Formula & Space group & Theory & Polycrystalline shear wave velocity [km/s] & Debye temperature from elastic constants [K] \\
\hline
ZnCd$_{3}$Hg$_{2}$S$_{6}$ & P1 & Stillinger-Weber (force field) & 2.353 & 270.8 \\